DFT results

## single niobium atom on the (211) face of molybdenum
r²SCAN+rVV10 results
remark: the slab's magnetism may be an artefact
distance to the nearest Mo atom (at its lowest site): 2.49 Å
height above the clean surface's outermost atom (at its lowest site): 1.19 Å
Bader charge (at its lowest site): 0.29 e
magnitude of its Hirshfeld spin moment (at its lowest site): 0.01 μB